DFT results

orthorhombic ordered In0.25Al0.75As0.25Sb0.75 (Amm2, No. 38), neutral Al on the In site, pure-element reservoirs, 32-atom supercell / rMS-RPBEl (remark: doubtful: it includes the strain energy of another functional's geometry) / formation energy: -0.3 eV
tetragonal ordered Nb2W0.5Mo2.5 (P4/mmm, No. 123), neutral Nb on the W site, 40 atoms per supercell / r²SCAN / electronic density of states near the Fermi level (within about 0.4 eV): 0.599 states/eV per atom
La6RhZn2 (P-62m) / r²SCAN / electronic density of states near the Fermi level (within about 0.4 eV): 1.199 states/eV per atom
monoclinic Mg2ZnS3 (Cc, No. 9), substitutional In impurity at the Mg site (site 2 of 2), 1-in-12 replacement / r²SCAN / total spin moment ms of the cell: 1 Bohr magnetons / largest local magnetic moment (spin contribution): 0.247 Bohr magnetons
A15 Nb3Al / HSE06 / calculated band-gap energy: 0.0 eV [lab value: band gap 0 eV (a metal, no gap)]
rock-salt ZrN (Fm-3m, No. 225) / r²SCAN / electronic density of states near the Fermi level (within about 0.4 eV): 0.322 states/eV per atom
orthorhombic Ni6Co2Cu3Al (Immm, No. 71) / MACE-MPA-0 (machine-learned potential) / bulk elastic modulus: 173 GPa
tetragonal LaAuAl3Ga3 (P4mm, No. 99) / PBEsol / V/N: 20 A^3/atom
thortveitite-type In2Si2O7, substitutional Li impurity at the Si site, 1-in-6 replacement / HISS (remark: doubtful) / calculated largest energy gap near the Fermi level: 1.561 eV
CoNi2 (Immm), (001) surface, 14.7 Å film / HSE06 (remark: doubtful: the cells may be in different spin or electronic states, so their differences needn't come from the stated change) / WF: 4.0 eV
hexagonal ScVB4(11-20) surface (P6/mmm, No. 191), t_film = 9.1 Å / r²SCAN / average nearest-neighbor distance: 1.951 Å / height difference between the highest and lowest nuclei in the film: 7.943 Å / minimum nearest-neighbour distance: 1.699 Å
rhombohedral SnGe4Si9 (R3m, No. 160), neutral Si on the Ge site (next to 1 Si and 3 Sn), pure-element reservoirs, 42-atom supercell / r²SCAN+SOC (remark: doubtful: it includes the strain energy of another functional's geometry) / formation energy: 0.0 eV